Computed values

According to r²SCAN+rVV10, the reaction C6H11O* + H2O → C6H12O + OH* at a full inhibitor layer of 3-hexyne (bound by hexyne + H* → C6H11*; 2.8 per nm²) on Cu<sub>2</sub>O(100) with 5.6 bridging OH/nm² (model of native copper oxide) (1.43 nm² periodic slab model) (remark: the reference surface relaxed to a lower form) has an O-Cu distance of the bond formed in the reaction, in the product geometry of 1.85 angstrom.
At the optB88-vdW//rev-vdW-DF2 level, the elementary step CHCHCHCHC* + * → CCHCHCHC* + H* on Ru(10-15) (remark: the same calculation in rev-vdW-DF2 missed its lab check) shows an activation energy (E<sub>a</sub>) relative to the adsorbed reactant state of 0.07 eV.
At the PBE0-D3(BJ)//ωB97X-D3(BJ) level, the electron-induced heterolytic cleavage InH<sub>3</sub>(NH<sub>3</sub>) → InH<sub>2</sub>(NH<sub>3</sub>)⁺ + H⁻ in the gas phase (remark: not checked against measurements) shows a thermochemical threshold at 0 K of 8.07 eV.
At the HSE06 on r²SCAN geometries level, an O atom (bonded to 4 Zn; 2.49 Å from the defect) at an O vacancy holding two H (charge +2; as one H on metal and a hydroxyl; the missing O was bonded to 1 In and 3 Zn; nearest metals Zn at 2.0 Å, Zn at 2.0 Å, In at 2.1 Å, Zn at 2.4 Å and Zn at 3.6 Å) in a-InGaZnO (In:Ga:Zn = 1:1:2) (remark: such values missed their lab check; a learned potential made the glass) shows a NQCC C_Q for ¹⁷O of 1.79 MHz.